DFT results

monoclinic Be4Sr3Si4B4O21 (P2_1, no. 4) by r²SCAN => bulk modulus 105 GPa
UCoC2 (P4/nmm) by r²SCAN => bulk modulus 231 GPa
tetragonal MgLa2 (I4/mmm, no. 139) by r²SCAN => bulk modulus 30 GPa
tetragonal Tc2MoHf4ScO (P4/mmm, no. 123) by r²SCAN => bulk modulus 169 GPa
orthorhombic ScZnCsS3 (Cmcm, no. 63) by GGA-PBEsol => bulk modulus 35 GPa
Sr2Ti2O5 (P4/mmm) by r²SCAN => bulk modulus 158 GPa
tetragonal InCsTe2 (I4/mcm, no. 140) by r2SCAN+rVV10 => bulk modulus 19 GPa
monoclinic MoCs3O4 (P2_1/m, no. 11) by r2SCAN+U => bulk modulus 25 GPa